Calculated properties

Fr2Se(110) surface (Fm-3m), film thickness 8.9 Å
functional: HSE06
E_vac − E_CBM: 1.72 eV

Ta3O7F(010) surface (Cmmm), film thickness 16.0 Å
functional: HISS
E_vac − E_CBM: 2.59 eV

ScCuOS(11-20) surface (R-3m), film thickness 9.0 Å
functional: HSE06
E_vac − E_CBM: 3.41 eV

chalcopyrite LiAlTe2(110) surface, film thickness 20.2 Å
functional: HISS
E_vac − E_CBM: 3.32 eV

KGeF3(010) surface (P2_1/m), film thickness 11.2 Å
functional: sX-LDA
E_vac − E_CBM: 1.80 eV

Mo2S2SeTe, 2D slab
functional: r²SCAN
remark: doubtful
E_vac − E_CBM: 3.75 eV

Al2Si2O7 (P21/c), (010) surface, 4.7 Å film
functional: GGA-PBEsol
E_vac − E_CBM: 3.57 eV

La2NSeF(110) surface (C2/m), film thickness 3.8 Å
functional: r²SCAN
remark: doubtful: the cells may differ in a second way, such as a distortion that only some of them made, so their differences needn't come from the stated change
E_vac − E_CBM: 1.63 eV

ordered HfS1.5Te0.5 (C2/m), 2D slab, 4 ML
functional: HISS+SOC
remark: doubtful: this k-mesh is coarse for a metal
E_vac − E_CBM: 4.89 eV

ordered CdS0.6Se0.4(010) surface (Cm), film thickness 4.2 Å
functional: optB88-vdW
E_vac − E_CBM: 3.74 eV

Cu2SiTe3 (Cc), (010) surface, 12.5 Å film
functional: r²SCAN
E_vac − E_CBM: 4.96 eV

Ca2AsH(100) surface (P4/nmm), film thickness 10.9 Å
functional: r²SCAN
E_vac − E_CBM: 1.58 eV